trigonal KLiIn$_2$I$_8$ (P$\bar{3}$) | r2SCAN+rVV10 | principal EFG component V$_{zz}$ at the K site -0.031 ×10²¹ V/m² | asymmetry parameter η of the K EFG tensor 0.00 | K quadrupolar coupling constant C$_Q$ (absolute value) 0.045 MHz | max. NQR freq. (K) 0.022 MHz | principal EFG component V$_{zz}$ at the Li site 0.00 ×10²¹ V/m² | principal EFG component V$_{zz}$ at the In site -0.36 ×10²¹ V/m²
LaMgNiCd (Cmc21) | DFT-r2SCAN | principal EFG component V$_{zz}$ at the La site -5.79 ×10²¹ V/m² | asymmetry parameter η of the La EFG tensor 0.50 | La quadrupolar coupling constant C$_Q$ (absolute value) 28.9 MHz | max. NQR freq. (La) 6.03 MHz | principal EFG component V$_{zz}$ at the Mg site 0.59 ×10²¹ V/m² | asymmetry parameter η of the Mg EFG tensor 0.26
orthorhombic Cr$_3$Mn (Immm) | DFT-r2SCAN | principal EFG component V$_{zz}$ at the Mn site 0.92 ×10²¹ V/m² | asymmetry parameter η of the Mn EFG tensor 0.30 | Mn quadrupolar coupling constant C$_Q$ (absolute value) 7.32 MHz | max. NQR freq. (Mn) 2.16 MHz
CaLa6Te8 (Fm-3m) | r2SCAN+rVV10 | principal EFG component V$_{zz}$ at the Ca site 0.00 ×10²¹ V/m² | principal EFG component V$_{zz}$ at the La site 0.66 ×10²¹ V/m² | asymmetry parameter η of the La EFG tensor 0.21 | La quadrupolar coupling constant C$_Q$ (absolute value) 3.28 MHz | max. NQR freq. (La) 0.699 MHz
tetragonal Hf$_2$FePdBi$_2$ (I$\bar{4}$2d) | DFT-r2SCAN | principal EFG component V$_{zz}$ at the Hf site -7.18 ×10²¹ V/m² | asymmetry parameter η of the Hf EFG tensor 0.87 | Hf quadrupolar coupling constant C$_Q$ (absolute value) 585 MHz | max. NQR freq. (Hf) 115 MHz | principal EFG component V$_{zz}$ at the Fe site 0.39 ×10²¹ V/m² | asymmetry parameter η of the Fe EFG tensor 0.00
monoclinic CsLaVSe$_4$ (P2$_1$/m) | r2SCAN+rVV10 | principal EFG component V$_{zz}$ at the Cs site 4.32 ×10²¹ V/m² | asymmetry parameter η of the Cs EFG tensor 0.76 | Cs quadrupolar coupling constant C$_Q$ (absolute value) 0.358 MHz | max. NQR freq. (Cs) 0.072 MHz | principal EFG component V$_{zz}$ at the La site 8.91 ×10²¹ V/m² | asymmetry parameter η of the La EFG tensor 0.81
monoclinic CsBiMgTe$_3$ (P2$_1$/m) | r2SCAN+rVV10 | principal EFG component V$_{zz}$ at the Cs site -3.26 ×10²¹ V/m² | asymmetry parameter η of the Cs EFG tensor 0.73 | Cs quadrupolar coupling constant C$_Q$ (absolute value) 0.270 MHz | max. NQR freq. (Cs) 0.055 MHz | principal EFG component V$_{zz}$ at the Bi site -9.18 ×10²¹ V/m² | asymmetry parameter η of the Bi EFG tensor 0.01
rhombohedral Ba$_2$Pd$_2$Cu$_{15}$ (R$\bar{3}$m) | DFT-r2SCAN | principal EFG component V$_{zz}$ at the Ba site 5.70 ×10²¹ V/m² | asymmetry parameter η of the Ba EFG tensor 0.00 | Ba quadrupolar coupling constant C$_Q$ (absolute value) 32.5 MHz | max. NQR freq. (Ba) 16.3 MHz | principal EFG component V$_{zz}$ at the Pd site 4.82 ×10²¹ V/m² | asymmetry parameter η of the Pd EFG tensor 0.00
double perovskite Sr$_2$YbSbO$_6$ | DFT-r2SCAN | principal EFG component V$_{zz}$ at the Sr site -4.57 ×10²¹ V/m² | asymmetry parameter η of the Sr EFG tensor 0.44 | Sr quadrupolar coupling constant C$_Q$ (absolute value) 33.7 MHz | max. NQR freq. (Sr) 5.52 MHz | principal EFG component V$_{zz}$ at the Sb site 0.76 ×10²¹ V/m² | asymmetry parameter η of the Sb EFG tensor 0.98
KI4Br (P-1) | r2SCAN+rVV10 | principal EFG component V$_{zz}$ at the K site 0.94 ×10²¹ V/m² | asymmetry parameter η of the K EFG tensor 0.44 | K quadrupolar coupling constant C$_Q$ (absolute value) 1.37 MHz | max. NQR freq. (K) 0.705 MHz | principal EFG component V$_{zz}$ at the Br site -29.6 ×10²¹ V/m² | asymmetry parameter η of the Br EFG tensor 0.56
monoclinic KLiCoCl$_4$ (P2$_1$/m) | r2SCAN+U+rVV10 | principal EFG component V$_{zz}$ at the K site -1.24 ×10²¹ V/m² | asymmetry parameter η of the K EFG tensor 0.16 | K quadrupolar coupling constant C$_Q$ (absolute value) 1.80 MHz | max. NQR freq. (K) 0.904 MHz | principal EFG component V$_{zz}$ at the Li site -0.084 ×10²¹ V/m² | asymmetry parameter η of the Li EFG tensor 0.51
orthorhombic Hf$_3$TiC$_4$ (Cmmm) | DFT-r2SCAN | principal EFG component V$_{zz}$ at the Ti site -0.43 ×10²¹ V/m² | asymmetry parameter η of the Ti EFG tensor 0.86 | Ti quadrupolar coupling constant C$_Q$ (absolute value) 2.59 MHz | max. NQR freq. (Ti) 0.510 MHz